Simulation summary

Q: What does r²SCAN+rVV10 give for wurtzite AlN with Ca on 8.33% of the cation sites and Si on 8.33% of the cation sites ((0001) film at -3% biaxial strain, one quasi-random Al40Ca4Si4N48 cell) (remark: the same calculation in HSE06 missed its lab check)?
A: The computed bandgap (counting any defect levels) is 3.79 eV.